1. Ge4SSe3 (Cc): PBE (remark: doubtful: it includes the strain energy of another functional's geometry) energy of formation -0.24 eV per atom
2. orthorhombic CsCdF2I (Pmmm), lattice fixed to that of CsPbF2I: HSE06@PBE theoretical band gap 2.68 eV
3. orthorhombic MgZnSSe (Pmm2): HSE06@PBE theoretical smallest direct gap 2.951 eV
4. tetragonal NbZr2TiO8 (P-4m2): PBE volume 11.0 Å³ per atom
5. cubic In2PAs (F-43m), -1.6% equibiaxial strain in (001): HSE06@PBE theoretical smallest direct gap 0.825 eV
6. wurtzite InSb (P63mc), -1% biaxial strain in the (0001) plane: LDA lowest optical phonon at the zone centre (negative if imaginary) 27.88 cm⁻¹
7. rhombohedral GaAl3O6 (R32): WC (remark: doubtful: it includes the strain energy of another functional's geometry) energy of formation -2.84 eV per atom
8. cubic Sr2HfPbO6 (Fm-3m): r2SCAN volume 14.5 Å³ per atom
9. Zn2SbBr (R-3m): r2SCAN density of states within about 0.2 eV of the Fermi level 0.238 states/eV per atom, mean Fermi velocity 8.193 10⁵ m/s
10. rhombohedral RuAu4 (R-3m), +1.5% biaxial strain in (0001), no Poisson relaxation: PBE (remark: doubtful) energy relative to the unstrained cell 8.195 meV/atom
11. Sn2CO2, freestanding sheet, biaxial in-plane strain ε = +1.5%: PBEsol mean distance to the nearest neighbour 2.036 Å, height between the outermost atoms 4.444 Å, shortest distance from Sn to its first shell of neighbours 2.009 Å, longest distance from Sn to its first shell of neighbours 2.147 Å
12. trigonal Ti2Sn2S7Se (P3m1), -1.6% axial strain in the [1-100] direction: PBE+D3(BJ) volume 20.8 Å³ per atom
13. ScZnInO4 (R3m), +1% biaxial strain in the (0001) plane: PBEsol energy relative to the unstrained cell 2.273 meV/atom, mean in-plane stress, positive in tension 3.045 GPa
14. BaSrPb6 (Fm-3m): PBE energy of formation -0.37 eV per atom
15. monoclinic AuGaTe2 (C2/m): r2SCAN energy of formation -0.13 eV per atom
16. SiGeO4 (P21), +3% biaxial strain in the (001) plane, other dimensions held: PW91 (remark: doubtful) hole mass (harmonic mean over directions) 2.748 m_e